formula; symmetry; system; theory; remark; result
titanium-doped wurtzite Al0.67Sc0.33N (12.5% of the cation sites) with 4.17% compensating cation vacancies; -; stress-free, Al24Sc16Ti6N48 SQS supercell, one configuration, monodomain; HSE; not checked against measurements; "elastic constant C11 281 GPa; elastic constant C12 155 GPa; elastic constant C13 134 GPa; elastic constant C33 141 GPa; elastic constant C44 115 GPa"
β-Si3N4(0001) with surface densities of 6.0 nm⁻² for NH2 and 6.0 nm⁻² for NH; -; "band of the symmetric N-H stretch of hydrogen-bonded NH2 bonded to two Si (one mode per cell) at the reacting site after the step N-MoF5* + NH3 → N-MoF4(NH2)* + HF (earlier: MoF6 binds at N-H and loses F as HF; one surface proton had also moved), A_cell = 1.5 nm²"; r2SCAN+rVV10; the product may have lower forms; "mean length of the stretching bonds 1.039 Å; Cartesian force constant between the bond's two atoms (along the bond) 31.9 eV/Å²; hydrogen-bond length from H to N 2.14 Å"
amorphous indium zinc oxide (2:1 In:Zn) with one O replaced by N; -; O site, d(O–In) = 2.07, 2.15, 2.23, 2.52 Å in the pristine structure; DD-PBE0; "a learned potential made the glass; not checked against measurements, and a related check on crystals missed; one site in one model"; "transition level below conduction band (+1/-1) 0.46 eV; transition level above valence band (+1/-1) 2.17 eV"
orthorhombic PdSi; -; -; GGA-PBEsol; not checked against measurements; "product ρλ of resistivity and mean free path (constant mean free path, along a) 11.1 ×10⁻¹⁶ Ω m²; product ρλ of resistivity and mean free path (constant mean free path, along b) 15.0 ×10⁻¹⁶ Ω m²; product ρλ of resistivity and mean free path (constant mean free path, along c) 16.3 ×10⁻¹⁶ Ω m²; product ρλ of resistivity and mean free path (constant mean free path, averaged over directions) 13.8 ×10⁻¹⁶ Ω m²"
the reaction Ir(acac)* → Ir(CH3C(O)CHC(CH2)O)* + H* on Si-terminated IrSi(011) (axes b < a < c); -; acac: acetylacetonate; harmonic transition-state theory on RPBE//rev-vdW-DF2; -; "log10 of the forward rate constant in s⁻¹ (200 °C) 4.0; log10 of the forward rate constant in s⁻¹ (300 °C) 5.4; log10 of the forward rate constant in s⁻¹ (400 °C) 6.4; log10 of the backward rate constant in s⁻¹ (300 °C, per site at unit coverages) 7.0"
the aqueous cleavage of the Zn-O bond of Zn(OH)(H2O)2-OSn(OH)3 (a cluster model of an oxide of In, Ga, Zn or Sn, such as IGZO or ITO) by HF; -; 3 further explicit waters, etchant at 1 mol/L, a path on which the metal first binds the new group; ωB97M-V/C-PCM//B3LYP-D4; "this method missed its lab check; the change with temperature is unreliable; the metal has fewer neighbors than in many solids, so may react far more easily than its film; the metal may hold too few waters; ωB97M-V's barriers on metals are below measured ones; forms with a further bridge, which can be much lower, were left out"; log10 of the Eyring rate per bond in s⁻¹ (80 °C, 1 mol/L of etchant) 5.3
gas-phase reaction CH3N(CH3)CH2C(CH3)O → CH3N(CH2)CH3 + CH3CO; -; -; r2SCAN+rVV10//PBE0-D3(BJ); not checked against measurements; reaction enthalpy at 298 K 284.2 kJ/mol
amorphous In-Ga-Zn oxide (In:Ga:Zn = 1:2:1); -; "In atom (neighbours O at 2.06, 2.11, 2.21, 2.22, 2.26 and 2.42 Å; nearest metal Ga at 3.09 Å; 4.48 Å from the defect) at an O vacancy (charge +1; the missing O was bonded to 1 In and 2 Ga; nearest metals Ga at 1.7 Å, In at 1.8 Å, Ga at 2.8 Å, Zn at 3.3 Å and Ga at 3.4 Å)"; r²SCAN; "not checked against measurements; a learned potential made the glass; this method's Ga and In couplings were 30 to 70% too small in two measured radicals; the isotropic part lacks core polarization; this form is never the stable one in HSE06"; "isotropic ¹¹⁵In hyperfine coupling 37.2 MHz; principal ¹¹⁵In hyperfine value (smallest in size) 36.5 MHz; principal ¹¹⁵In hyperfine value (middle in size) 36.9 MHz; principal ¹¹⁵In hyperfine value (largest in size) 38.1 MHz"
single Ar atom interacting with a free-standing graphene sheet with one C vacancy; -; TS geometry for crossing the membrane; r2SCAN+rVV10; -; "deformation energy of the sheet 4.07 eV; net spin moment 2 μB"
ZrCl4 on hydroxylated β-phase Ga2O3(010), 5.8 terminal and 5.8 bridging OH per nm²; -; coverage 0.73 per nm², reacted: split into ZrCl3 (on Ga and O) and Cl (on Ga), 1 Zr-Cl bond opened; rev-vdW-DF2//r2SCAN+rVV10; "not checked against measurements; other products may be lower"; reactive adsorption energy from the gas (negative if exothermic) -2.08 eV
amorphous gallium zinc oxide with an atomic Ga:Zn ratio of 2:1; -; "Zn atom (bonded to 4 O; 3.38 Å from the defect) at an O vacancy (charge 0; the missing O was bonded to 3 Ga; nearest metals Ga at 1.4 Å, Ga at 1.6 Å, Ga at 2.3 Å, Ga at 3.4 Å and Zn at 3.4 Å)"; r²SCAN; "not checked against measurements; a learned potential made the glass; with the core hole its sign may differ"; "initial-state Zn 1s binding-energy shift (relative to its element's mean in the defect-free film) 0.12 eV; initial-state Zn 1s binding-energy shift (relative to the same atom without the defect) 0.04 eV"
Nb2N; P-31m; migration of the H interstitial, slowest axis [001], without tunneling correction; RPBE + harmonic transition-state theory on rescaled r2SCAN geometries and vibrations; "not checked against measurements; reaching this path from the most stable site may cost more"; "log10 of the diffusivity in m²/s (100 °C) -19.3; log10 of the diffusivity in m²/s (400 °C) -13.3; log10 of the diffusivity in m²/s (800 °C) -10.6; activation energy of diffusion (Arrhenius slope at 400 °C) 0.99 eV; log10 of the diffusion prefactor D0 in m²/s (400 °C) -5.9"
ZrSi; Cmcm; Zr–Si vacancy pair; r²SCAN; not checked against measurements; binding energy (positive if they attract) (Si vacancy and Zr vacancy) 0.66 eV
amorphous Ta2O5 with 4.7 OH per nm²; -; "surface Ta atom (bonded to 6 O; 2.8 Å below the surface's top heavy atom; one of 3 alike)"; PBEsol ΔSCF on r2SCAN+rVV10 geometries; "its lab check passed, but had no case like this; one small patch, and a learned potential made the glass; the surface is metastable, as it has a lower form; its calibration, in a metal, may not carry over; less sure for a transition metal in a compound"; core-level Ta 4f7/2 binding energy (from the vacuum level, calibrated to one measured line) 30.28 eV
a-InGaZnO4 obtained at a quenching rate of 3 K ps⁻¹; -; "In atom (bonded to 6 O; 3.28 Å from the defect) at an O vacancy (charge 0; the missing O was bonded to 3 In and 1 Zn; nearest metals Zn at 1.7 Å, In at 1.8 Å, In at 2.6 Å, In at 3.1 Å and In at 3.3 Å)"; r²SCAN; "not checked against measurements; a learned potential made the glass; with the core hole its sign may differ"; "initial-state In 1s binding-energy shift (relative to its element's mean in the defect-free film) -0.57 eV; initial-state In 1s binding-energy shift (relative to the same atom without the defect) -0.04 eV"
amorphous oxide with a metal composition of In:Ga:Zn = 1:4:1; -; "O atom (bonded to 1 In, 1 Ga and 2 Zn; 3.36 Å from the defect) at an O vacancy holding one H (charge -1; as H on metal; the missing O was bonded to 3 Ga; nearest metals Ga at 1.5 Å, Ga at 1.6 Å, Ga at 2.1 Å, Ga at 2.7 Å and Ga at 3.4 Å)"; r²SCAN; "not checked against measurements; a learned potential made the glass; metals trap two of the electrons, and in HSE06 such forms are almost never as stable as charge +1; without the cell's charged background, about 0.2 eV higher per unit of positive charge; with the core hole its sign may differ"; "initial-state O 1s binding-energy shift (relative to its element's mean in the defect-free film) -0.47 eV; initial-state O 1s binding-energy shift (relative to the same atom without the defect) -0.33 eV"
clean RuAl(110); -; "surface Ru atom (bonded to H, 6 Al and 4 Ru, and to Si of the adsorbate; 0.2 Å above the adsorbate-free surface's top heavy atom) beside reacted SiH(NMe2)3 (split into C6H18N3Si (on Ru) and H (on Ru)), surface coverage 1.00 nm⁻²"; PBEsol ΔSCF on r2SCAN+rVV10 geometries; "its lab check passed, but had no case like this; other products may be lower"; core-level Ru 3d5/2 binding-energy shift (relative to the substrate's own line) 0.26 eV
SiO2(101) (α-cristobalite, 4.9 single silanols/nm²); -; band of the O-H stretch of weakly hydrogen-bonded OH bonded to Si (2 modes per cell) at the reacting site before the step O-H* + HfBr4 → O-HfBr3* + HBr, A_cell = 1.6 nm²; r2SCAN+rVV10; not checked against measurements; infrared intensity (per cell, field normal to the surface) 36 km/mol
the reaction AlH2Cl* → AlH2* + Cl* on Al/Ir-terminated IrAl(110); -; -; harmonic transition-state theory on RPBE//rev-vdW-DF2; -; log10 of the reaction probability per collision from the gas (300 °C) 0.0
As-substituted 2H-WSe2 (P63/mmc, 6.25% of the Se sublattice, 2.0×10²¹ dopants/cm³); -; non-SOC calculation, bulk layered phase, ordered array of charge-neutral dopants, undoped lattice constants from r2SCAN+rVV10; LAK on r2SCAN+rVV10 geometries; the same calculation in HSE06 missed its lab check; "optical effective mass (undoped host with as many holes in rigid bands) 0.881 m_e; unscreened plasma energy (undoped host with as many holes in rigid bands) 1.78 eV"
gaseous PbF4⁺; -; doublet, cation of: lead tetrafluoride; ωB97X-D3(BJ); -; "Hirshfeld charge on the Pb atom 1.25 e; least positive Hirshfeld charge on one F atom -0.11 e; most positive Hirshfeld charge on one F atom -0.02 e; Hirshfeld spin population on the Pb atom -0.01; lowest Hirshfeld spin population on one F atom -0.01; highest Hirshfeld spin population on one F atom 0.51"
AuY; Cmcm; lattice constants a < c < b; r2SCAN + Boltzmann transport with electron-phonon scattering; this method missed its lab check; "phonon-limited resistivity at 295 K (along a) 24.5 μΩ cm; phonon-limited resistivity at 295 K (along b) 38.5 μΩ cm; phonon-limited resistivity at 295 K (along c) 29.3 μΩ cm; phonon-limited resistivity at 295 K (from the conductivity's mean over directions) 29.7 μΩ cm; electron mean free path at 295 K, as ρλ over the phonon-limited resistivity 5.25 nm"
amorphous gallium zinc oxide with an atomic Ga:Zn ratio of 5:1; -; O atom (bonded to 2 Ga and 1 Zn at 1.85 to 1.91 Å), quenched, defect-free, sample ID 2; r2SCAN with semicore states; "such values missed their lab check; a learned potential made the glass"; quadrupole coupling C_Q of ¹⁷O 5.54 MHz
gaseous ScH2⁺; -; cation of: scandium dihydride; ωB97M-V//ωB97X-D3(BJ); a ground state's spin is unsure; ground-state spin multiplicity 1
amorphous Al2O3 surface bearing 7.2 OH groups per nm²; -; "reaction O-H* + MoF6 → O-MoF5* + HF at a full inhibitor layer of ethanol (bound by EtOH + OH* → C2H5O* + H2O; 5.4 per nm²), slab cell with a surface area of 1.11 nm²"; HSE06-D3(BJ)//r2SCAN+rVV10; "not checked against measurements; from a constrained structure, not a true saddle; one patch of a glass that a learned potential made; the slab has a lower form"; "transition-state energy (relative to the separated reactants) 0.13 eV; activation barrier (from the adsorbed state) 0.58 eV; shift of the transition-state energy by the inhibitor (inhibited less uninhibited surface, each at its best site) 1.39 eV"
aqueous Si-OH at a corner of the cage Si4O6, whose other corners bear H; -; prior to attack on the bond marked by the dash; B3LYP-D4/C-PCM; -; Si-O distance (bond to the leaving group) 1.600 Å
VN; P-6m2; H_{i}, most favorable position, H surrounded by 3 V and 6 N atoms, with respect to H in gaseous H2; r2SCAN+rVV10 on rescaled r2SCAN geometries; not checked against measurements; "solution energy (without zero-point energy) 0.88 eV; solution energy (with zero-point energy from r2SCAN) 1.04 eV"
gas-phase reaction Hf(NH2)2(NMe2)2 → Hf(NH2)2(NMe2) + NMe2; -; -; PBE0-D3(BJ); not checked against measurements; "bond dissociation enthalpy at 298 K 368.6 kJ/mol; reaction entropy at 298 K and 1 bar 185 J/(mol K)"
MoCl5 adsorption complex on clean Co(0001); -; molecular adsorption, coverage 1.19 nm⁻²; r2SCAN+rVV10; at best metastable, as a reacted form is lower in r2SCAN+rVV10; "deformation energy of the surface 0.21 eV; deformation energy of the adsorbate 2.54 eV; interaction energy of the deformed adsorbate and surface -7.46 eV; nonlocal dispersion term of the adsorption energy -0.91 eV; zero-point energy change on adsorption -0.01 eV; highest harmonic wavenumber of the adsorbate 362 cm-1"
gas-phase elimination of the SiH3⁻ anion from Zn(SiH3)2⁻ to leave Zn(SiH3); -; -; ωB97M-V//ωB97X-D3(BJ); not checked against measurements; dissociation energy at 0 K 1.86 eV
GaN; -; H_{i}-v_{N} complex, charge +1, spin 1/2, about Cs symmetry, nucleus: Ga with 1 H at 1.79 Å and 3 N at 1.90 to 1.93 Å, 3.43 Å from the atom with the most spin; HSE; "this charge is never the stable one; the isotropic part lacks core polarization"; "isotropic ⁶⁹Ga hyperfine coupling a 54.1 MHz; axial ⁶⁹Ga hyperfine coupling b (A∥ = a + 2b) 5.99 MHz"
substitutional C at a lattice site 0.7 Å below the stepped Rh(211) surface; -; C moves off-site on relaxation; BEEF-vdW on rescaled rev-vdW-DF2 geometries; "the same calculation in rev-vdW-DF2 missed its lab check on pure metals; metastable, as a structure with a displaced host atom lies lower"; "substitution energy (C taken from gaseous CH4 minus 2 H2, Rh returned to solid Rh) 2.45 eV; segregation energy (from the like site 4.5 Å deep, negative if this site is favored) -1.01 eV"